{"compound": "Sr2PAt", "space_group": "R-3m, rhombohedral", "system": "S_P center, 1 out of 7", "method": "r2SCAN meta-GGA", "lattice constant a [Å]": 4.543, "lattice constant c [Å]": 23.98, "mean distance from the doped site to its 6 nearest neighbours [Å]": 3.076, "change in volume per atom [%]": -1.020}
{"compound": "Al3AsSb2", "space_group": "P63mc", "method": "DFT (PBEsol)", "remark": "doubtful: the gap is so narrow that the bands may be inverted", "electron effective mass [electron masses]": 0.10}
{"compound": "ZrSSe", "space_group": "Pm, monoclinic", "system": "Nb_Zr center (next to 4 S and 2 Se), 1 out of 8", "method": "rev-vdW-DF2", "remark": "doubtful: it includes the strain energy of another functional's geometry", "substitution energy [eV]": 2.11}
{"compound": "Mn2Ag2AlS6", "space_group": "C2/m", "system": "(010) surface, 10.1 Å film", "method": "DFT-LDA", "computed band gap [eV]": 0.00}
{"compound": "ScZrN2", "space_group": "P4/mmm", "system": "(110) surface, 4.5 Å film", "method": "r2SCAN meta-GGA", "mean distance to the nearest neighbour [Å]": 2.193, "distance between the film's outermost nuclei [Å]": 2.300, "shortest distance between two atoms [Å]": 2.192}
{"compound": "AgCu4F8", "space_group": "C2/m, monoclinic", "method": "r2SCAN meta-GGA", "lattice constant a [Å]": 11.13, "lattice constant b [Å]": 5.920, "lattice constant c [Å]": 7.413}
{"compound": "NbWMoS6", "space_group": "P3m1, trigonal", "system": "As_S center (site 1 of 6), 1 out of 24", "method": "HSE06+D3(BJ)", "density of states within about 0.4 eV of the Fermi level [states/eV per atom]": 0.192}
{"compound": "Nb5Te4", "space_group": "I4/m, tetragonal", "system": "As_Nb center (7-fold site), 1 out of 15", "method": "HSE06 hybrid DFT", "remark": "doubtful: the cells may differ in a second way, such as a distortion that only some of them made, so their differences needn't come from the stated change", "substitution energy [eV]": 0.85}
{"compound": "A15 Nb3Ge", "space_group": "Pm-3n", "system": "K substituting for Nb, 1 in 24", "method": "r2SCAN meta-GGA", "density of states within about 0.4 eV of the Fermi level [states/eV per atom]": 0.863}
{"compound": "TiCoAl", "space_group": "Cmcm", "system": "(001) surface, 4.0 Å film", "method": "mBEEF", "density of states within about 0.2 eV of the Fermi level [states/eV per atom]": 1.130}
{"compound": "Ag2ZnSiS4", "space_group": "Pmn21", "method": "DFT (PBEsol)", "bulk modulus [GPa]": 71}
{"compound": "MnAl3", "space_group": "Fmmm", "method": "HSE06 hybrid DFT", "magnetic moment [μB per atom]": 0.88}
{"compound": "Sc6Ru5Fe", "space_group": "C2/m, monoclinic", "method": "r2SCAN meta-GGA", "remark": "doubtful: the cells may be in different spin or electronic states, so their differences needn't come from the stated change", "lattice constant a [Å]": 7.897, "lattice constant b [Å]": 13.47, "lattice constant c [Å]": 4.532}
{"compound": "K3NbO2S2", "space_group": "Fmm2", "system": "(110) surface, 13.7 Å film", "method": "DFT (PBEsol)", "surface energy [J/m²]": 0.26}
{"compound": "Tl3VSe4", "space_group": "I-43m, cubic", "system": "Te_Se center, 1 out of 16", "method": "r2SCAN meta-GGA", "lattice constant a [Å]": 7.854, "mean distance from the doped site to its nearest neighbour [Å]": 2.517, "change in volume per atom [%]": 1.165}
{"compound": "Zn2In3", "system": "(100) film, roughly 11 angstroms thick", "method": "HSE06 hybrid DFT", "work function [eV]": 4.12}
{"compound": "Cs2K2CdP2", "space_group": "R-3m, rhombohedral", "system": "neutral K_Cs center, pure-element reservoirs, 49-atom supercell", "method": "PET-MAD-S 1.6 (machine-learned potential)", "formation energy [eV]": 0.03}
{"compound": "CsMg4Bi3", "space_group": "P4/mmm", "system": "neutral Bi vacancy (4-fold site), 32-atom cell", "method": "HISS", "net spin moment of the cell [μB]": 1}
{"compound": "Os2Sb2TeS", "space_group": "P-1, triclinic", "method": "HSE06 hybrid DFT", "energy of mixing from OsSbTe and OsSbS in the P21/c structure [meV/atom]": 63.36}
{"compound": "MgHgZn2S4", "space_group": "R3m, rhombohedral", "method": "HSEsol", "computed band gap [eV]": 1.89}
{"compound": "SrAuCuGe2", "space_group": "I-4m2", "method": "mBEEF", "density of states within about 0.2 eV of the Fermi level [states/eV per atom]": 0.311}
{"compound": "Au4InSn2", "space_group": "Pbam, orthorhombic", "system": "Mg_In center, 1 out of 4", "method": "DFT (PBEsol)", "remark": "doubtful", "density of states within about 0.4 eV of the Fermi level [states/eV per atom]": 0.313}
{"compound": "InAl7PAs7", "space_group": "Cm, monoclinic", "system": "neutral In_Al center (site 2 of 5), pure-element reservoirs, 32-atom supercell", "method": "r2SCAN meta-GGA", "formation energy [eV]": 0.68}
{"compound": "Hf8Al4CN3", "space_group": "P-3m1, trigonal", "method": "N12-SX", "density of states within about 0.4 eV of the Fermi level [states/eV per atom]": 0.275}